Compound	Case	Theory	Remark	Result
pristine W(110)	reaction MoCl5 → MoCl4* + Cl* at a full inhibitor layer of (3-aminopropyl)triethoxysilane (bound by APTES → SiC7H18NO2* + C2H5O*; 1.3 per nm²), A = 1.48 nm², P = 10 Pa	transition-state theory on optB88-vdW//r²SCAN+rVV10	not checked against measurements; from a constrained structure, not a true saddle; other bonds change too; the adsorbed precursor is ionized, so this holds only at about one per cell; the reference layer relaxed to a lower form; with estimated vibrations	log10 of the net turnover frequency in s⁻¹ at 250 °C, neglecting competing reactions 4.1; log10 of the net turnover frequency in s⁻¹ at 400 °C, neglecting competing reactions 4.1; log10 of the net turnover frequency in s⁻¹ at 550 °C, neglecting competing reactions 4.0
amorphous SiO2 with 4.1×10¹⁴ OH/cm²	reaction [C4H12NSi]* + RuCpEt(CO)2 → [C4H12NSi]Ru(C5H5)Et(CO)* + CO (RuCpEt(CO)2 = dicarbonyl(cyclopentadienyl)(ethyl)ruthenium) at a full inhibitor layer of bis(dimethylamino)dimethylsilane (bound by SiMe2(NMe2)2 + H* → SiC4H12N* + C2H7N; 2.1 per nm²), less one molecule per cell,, A = 1.45 nm², P = 10 Pa	transition-state theory on r²SCAN+rVV10	not checked against measurements; an unconfirmed saddle; one patch of a glass that a learned potential made; the reference layer relaxed to a lower form; the slab has a lower form; with estimated vibrations	log10 of the net turnover frequency in s⁻¹ at 150 °C, neglecting competing reactions -23.3; log10 of the net turnover frequency in s⁻¹ at 250 °C, neglecting competing reactions -19.1; log10 of the net turnover frequency in s⁻¹ at 350 °C, neglecting competing reactions -16.2
amorphous HfO2 with 6.7×10¹⁴ OH/cm²	reaction C8H11O3Si* + H* → C8H12O3Si at a full inhibitor layer of trimethoxy(phenyl)silane (bound by SiPh(OMe)3 + H* → SiC8H11O2* + CH4O; 2.5 per nm²), supercell area of 1.19 nm²	transition-state theory on r²SCAN+rVV10	this method missed its lab check on layers' densities and losses; an unconfirmed saddle; one patch of a glass that a learned potential made; the loss may only thin the layer; with estimated vibrations	log10 of the net turnover frequency in s⁻¹ at 150 °C, neglecting competing reactions -3.3; log10 of the net turnover frequency in s⁻¹ at 250 °C, neglecting competing reactions 1.2; log10 of the net turnover frequency in s⁻¹ at 350 °C, neglecting competing reactions 3.3; log10 of the net turnover frequency in s⁻¹ at 450 °C, neglecting competing reactions 4.7
bare (100) face of TiN	reaction [CH3O]* + Mo(CO)6 → [CH3O]Mo(CO)5* + CO at a full inhibitor layer of trimethoxy(phenyl)silane (bound by SiPh(OMe)3 → SiC8H11O2* + CH3O*; 1.1 per nm²), A = 1.78 nm², P = 10 Pa	transition-state theory on optB88-vdW//r²SCAN+rVV10	not checked against measurements; an unconfirmed saddle; the separated products may be too high; with estimated vibrations	log10 of the net turnover frequency in s⁻¹ at 150 °C, neglecting competing reactions -8.0; log10 of the net turnover frequency in s⁻¹ at 250 °C, neglecting competing reactions -6.8; log10 of the net turnover frequency in s⁻¹ at 350 °C, neglecting competing reactions -6.0
amorphous WO3 with 4.1 OH per nm² (a model of tungsten's native oxide), carrying the product of MoO2(acac)2 → MoO2(acac)* + acac*	reaction MoO2(acac)* + H2 → MoHO2* + Hacac, A = 1.46 nm², P = 10 Pa	transition-state theory on rev-vdW-DF2//r²SCAN+rVV10	not checked against measurements; a structure isn't fully relaxed; one patch of a glass that a learned potential made; the precursor's own reaction is doubtful	log10 of the net turnover frequency in s⁻¹ at 150 °C, neglecting competing reactions -10.3; log10 of the net turnover frequency in s⁻¹ at 250 °C, neglecting competing reactions -7.8; log10 of the net turnover frequency in s⁻¹ at 350 °C, neglecting competing reactions -6.2; log10 of the net turnover frequency in s⁻¹ at 450 °C, neglecting competing reactions -5.0
pristine Ru(0001)	reaction [C4H11O3Si]H* + HfCl4 → [C4H11O3Si]HfCl3* + HCl at a full inhibitor layer of butyltrihydroxysilane (bound by Si(nBu)(OH)3 → SiC4H11O3* + ½ H2; 5.1 per nm²), A = 1.57 nm², P = 10 Pa	transition-state theory on r²SCAN+rVV10	not checked against measurements; with estimated vibrations	log10 of the net turnover frequency in s⁻¹ at 150 °C, neglecting competing reactions -12.0; log10 of the net turnover frequency in s⁻¹ at 250 °C, neglecting competing reactions -9.9; log10 of the net turnover frequency in s⁻¹ at 350 °C, neglecting competing reactions -8.4
amorphous TiO2 with 4.1×10¹⁴ OH/cm²	reaction O-[C3H9Si]* + TiCl4 → O-TiCl3* + [C3H9Si]Cl at a full inhibitor layer of (dimethylamino)trimethylsilane (bound by SiMe3(NMe2) + H* → SiC3H9* + C2H7N; 3.4 per nm²), A = 1.46 nm², P = 10 Pa	transition-state theory on optB88-vdW//r²SCAN+rVV10	not checked against measurements; one patch of a glass that a learned potential made; with estimated vibrations	log10 of the net turnover frequency in s⁻¹ at 150 °C, neglecting competing reactions -6.0; log10 of the net turnover frequency in s⁻¹ at 250 °C, neglecting competing reactions -5.1; log10 of the net turnover frequency in s⁻¹ at 350 °C, neglecting competing reactions -4.5
pristine Cu(111)	reaction Ir(MeCp)(chd) → C12H14Ir* + H* (by C-H scission; Ir(MeCp)(chd) = (1,3-cyclohexadiene)(methylcyclopentadienyl)iridium) at a full inhibitor layer of aniline (bound by aniline → C6H6N* + ½ H2; 5.4 per nm²), A = 1.48 nm², P = 10 Pa	transition-state theory on rev-vdW-DF2//r²SCAN+rVV10	not checked against measurements; a surface atom is drawn up, over an unknown barrier; from a constrained structure, not a true saddle; the final products' energy is unknown; with estimated vibrations	log10 of the net turnover frequency in s⁻¹ at 150 °C, neglecting competing reactions -28.5; log10 of the net turnover frequency in s⁻¹ at 250 °C, neglecting competing reactions -23.2; log10 of the net turnover frequency in s⁻¹ at 350 °C, neglecting competing reactions -19.6
molybdenum (110) surface with an ordered (2×1) oxygen adlayer in three-fold hollows at half-monolayer coverage	reaction [C4H9S]* + Ru(EtCp)2 → EtCp* + [C4H9S]Ru(EtCp) (Ru(EtCp)2 = bis(ethylcyclopentadienyl)ruthenium) at a full inhibitor layer of butanethiol (bound by BuSH → C4H9S* + ½ H2; 5.0 per nm²), A = 1.82 nm², P = 10 Pa	transition-state theory on r²SCAN+rVV10	not checked against measurements; a product has no bond to the surface, and might desorb; no saddle was found; the products lie above the transition state; with estimated vibrations	log10 of the net turnover frequency in s⁻¹ at 150 °C, neglecting competing reactions -37.8; log10 of the net turnover frequency in s⁻¹ at 250 °C, neglecting competing reactions -29.7; log10 of the net turnover frequency in s⁻¹ at 350 °C, neglecting competing reactions -24.3